Calculated properties

HfTaS3Se in No. 8 / HLE17 / N(E) within ~0.2 eV of EF: 0.411 states/eV per atom
RuNi3Cu4 in No. 35, [010]–[100] shear strain: +3.38% / DFT (PBEsol) / N(E) within ~0.2 eV of EF: 1.217 states/eV per atom / spin polarization near EF: -28.31 % / largest on-site spin moment: 0.325 Bohr magnetons / strain energy: 5.142 meV per atom / τ_shear: 4.296 GPa
Gd3SnC in Pm-3m, on the lattice of Gd3SnO / DFT (PBEsol) / N(E) within ~0.2 eV of EF: 0.461 states/eV per atom / spin polarization near EF: -9.00 % / largest on-site spin moment: 6.844 Bohr magnetons
RuP in Pnma / DFT (PBEsol) / N(E) within ~0.2 eV of EF: 0.535 states/eV per atom
Mg3Pd4Ga2 in No. 164 / DFT (PBEsol) / N(E) within ~0.2 eV of EF: 0.366 states/eV per atom
RhPdAs in No. 129, uniaxial ε_[100] = +1.6%, ε⊥ = 0 / DFT (r2SCAN) / N(E) within ~0.2 eV of EF: 0.147 states/eV per atom / strain energy: 2.635 meV per atom / axial stress under uniaxial loading (tensile positive): 3.332 GPa
Ti2NbSe3Te3 in No. 156, keeping the Hf2NbSe3Te3 lattice / DFT-LDA / N(E) within ~0.2 eV of EF: 0.667 states/eV per atom
Co2PdSi2 in P3m1, on the lattice of Co2NiSi2 / DFT (PBEsol) / N(E) within ~0.2 eV of EF: 0.695 states/eV per atom / spin polarization near EF: -39.16 % / largest on-site spin moment: 1.674 Bohr magnetons
Pt3Ag5 in No. 65, [100]–[010] shear strain: +2.25% / DFT (r2SCAN) / N(E) within ~0.2 eV of EF: 0.414 states/eV per atom / strain energy: 1.435 meV per atom / τ_shear: 1.258 GPa
Pb2SiC in R3m / hybrid DFT (HSE06) / N(E) within ~0.2 eV of EF: 0.228 states/eV per atom
GaSe in F-43m / DFT (PBEsol) / N(E) within ~0.2 eV of EF: 0.805 states/eV per atom / average electron speed at the Fermi level: 4.031 10⁵ m/s / ΔE relative to I4/mmm: 236.0 meV per atom
Ni3In2Te2 in C2/m, +0.5% biaxial strain in the (100) plane / vdW-DF-C09 / N(E) within ~0.2 eV of EF: 0.504 states/eV per atom / strain energy: 0.458 meV per atom / direction-averaged in-plane stress σip (positive for tension): 0.615 GPa
La2Au3AlSn4 in No. 115 / hybrid DFT (HSE06) / N(E) within ~0.2 eV of EF: 0.205 states/eV per atom
body-centered cubic niobium, uniaxial [001] strain of -1% / BEEF-vdW / N(E) within ~0.2 eV of EF: 1.600 states/eV per atom / average electron speed at the Fermi level: 5.338 10⁵ m/s / strain energy: 0.811 meV per atom / axial stress under uniaxial loading (tensile positive): -1.414 GPa
CuGePSe in R3m, +1.5% biaxial strain in the (10-10) plane, other dimensions held / DFT (PBEsol) / N(E) within ~0.2 eV of EF: 0.194 states/eV per atom / average electron speed at the Fermi level: 3.997 10⁵ m/s / strain energy: 4.923 meV per atom / direction-averaged in-plane stress σip (positive for tension): 2.581 GPa
FeIn2S4 in I-4 / DFT (PBEsol) / N(E) within ~0.2 eV of EF: 0.523 states/eV per atom / spin polarization near EF: -100 % / largest on-site spin moment: 3.080 Bohr magnetons